Simulation summary

BaSrI4 (Pm) was studied in r2SCAN+rVV10, where its calculated lowest direct bandgap equals 3.26 eV. BeGeF4 (P21) was studied in HSE06+D3, where its calculated lowest direct bandgap equals 6.66 eV, its density equals 3.11 g cm⁻³ and its energy relative to the most stable decomposition products equals 17 meV/atom. Within DFT (PBE), orthorhombic Mg₃W₂B₁₀ (Cmmm, no. 65) is found to have a magnetic moment of 0.00 μ_B/atom. Cs2ZnGeO4 (I-4) was studied in r2SCAN+U, where its calculated lowest direct bandgap equals 3.88 eV. Within r2SCAN+rVV10, monoclinic CsSnAs (C2/m, no. 12) is found to have a magnetic moment of 0.00 μ_B/atom. Within an independent-particle absorption spectrum (r2SCAN+rVV10, shifted to HSE06's gap), orthorhombic TlCaI₃ (Cmcm, no. 63) (gap: HSE06, wavelength: 589, thickness: 500) is found to have an Abbe value of 17.3. orthorhombic LaCu₄Si₂ (Cmmm, no. 65) was studied in DFT (r2SCAN), where its V/N equals 15.5 Å³/atom. Within DFT (r2SCAN), thiospinel FeInCrS₄ (Imma, no. 74) is found to have a calculated band gap of 0.38 eV. monoclinic P₄S₆ (tetraphosphorus hexasulfide) (P2₁/m, no. 11) was studied in hybrid DFT (HSE06), where its calculated band gap equals 2.93 eV. Within PBEsol+DMFT at 600 K, monoclinic Mn₂O(BO₃) (P2₁/c, no. 14) is found to have a proportion of states on the magnetic ions at that gap's poorer edge of 64 %. orthorhombic MgVO₃ (Cmcm, no. 63) was studied in DFT (r2SCAN), where its magnetic moment equals 0.00 μ_B/atom. monoclinic Li₂FeGaO₄ (P2/m, no. 10) was studied in r2SCAN+U, where its magnetic moment equals 0.00 μ_B/atom. Within r2SCAN+rVV10, monoclinic K₃GaO₃ (C2/m, no. 12) is found to have a heat of formation of -1.82 eV atom⁻¹. tetragonal spinel iron chromite was studied in r2SCAN+U, where its density equals 5.02 g cm⁻³. When FeCr2O4 (Fd-3m) is measured, the density is 5.09 g/cm³ (293 K). cubic Rb₂Pt (Fm3̄m, no. 225) was studied in hybrid DFT (HSE06), where its calculated band gap equals 2.34 eV. Within DFT (r2SCAN), tetragonal Ca₂MnAs₂ (P4₂/mcm, no. 132) is found to have a heat of formation of -1.12 eV atom⁻¹. tetragonal LiNbN₂ (I4₁/amd, no. 141) was studied in r2SCAN+rVV10, where its magnetic moment equals 0.00 μ_B/atom. Within hybrid DFT (HSE06), tetragonal RbTl₂F₇ (I4/mmm, no. 139) is found to have a calculated lowest direct bandgap of 3.61 eV. Li2Fe2MoO5 (P-1) was studied in r2SCAN+U, where its density equals 5.15 g cm⁻³ and its energy relative to the most stable decomposition products equals 24 meV/atom. cubic RbMnCl₃ (rubidium manganese trichloride) (Pm3̄m, no. 221) was studied in r2SCAN+U fit to orders, where its spin-wave bandwidth from exchange constants fitted to magnetic orderings equals 14 meV, its Weiss constant from a fit to ordered spin states equals -165 K, its magnon speed from a fit to the energies of magnetic configurations equals 6.0 km s⁻¹ and its MFA antiferromagnetic transition temperature T_N by energy-mapping analysis equals 132 K. Experimentally, it has a Curie-Weiss temperature of -263 K (cubic, high-pressure phase). Within r2SCAN+rVV10 fit to orders, tetragonal CsMn₂SbS (I4mm, no. 107) (transition: Néel) is found to have a Weiss constant from a fit to ordered spin states of -1928 K. trigonal InSnGeTe (P3̄m1, no. 164) was studied in DFT (r2SCAN), where its magnetic moment equals 0.00 μ_B/atom. Within DFT (PBE), tetragonal PrPd₂O₄ (I4₁/a, no. 88) is found to have a V/N of 13.1 Å³/atom. hexagonal FeTa₂Se₆ (P6₃/mcm, no. 193) was studied in hybrid DFT (HSE06), where its calculated lowest direct bandgap equals 1.63 eV. LaNi2Si2 (I4/mmm) was studied in DFT (r2SCAN), where its density equals 6.37 g cm⁻³, its energy relative to the most stable decomposition products equals -18 meV/atom, its energy of cohesion equals 5.29 eV atom⁻¹ and its total density of states (TDOS) at E_F equals 0.71 per eV per atom. tetragonal Ti₄CdZn (P4/mmm, no. 123) was studied in DFT (PBE), where its magnetic moment equals 0.00 μ_B/atom. NaLiSnSe2 (Pmn21) was studied in HSEsol, where its V/N equals 22.5 Å³/atom. rhombohedral BC₂N (R3m, no. 160) was studied in r2SCANh, where its magnetic moment equals 0.00 μ_B/atom. Within DFT (r2SCAN), orthorhombic BaRu₂O₆ (Amm2, no. 38) is found to have a largest atomic magnetic moment of 1.20 Bohr magnetons and a saturation magnetization of 0.00 T. Within DFT (r2SCAN), triclinic Li₇Ag₅Se₆ (P1, no. 1) is found to have a density of 5.04 g cm⁻³, an energy relative to the most stable decomposition products of 9 meV/atom and an energy of cohesion of 3.13 eV atom⁻¹. Within DFT (PBE), orthorhombic Mn₃FeB₄ (Imm2, no. 44) is found to have a calculated band gap of 0.00 eV. Within DFT (r2SCAN), tetragonal NaGdTiO₄ (P4/nmm, no. 129) is found to have a heat of formation of -3.21 eV atom⁻¹.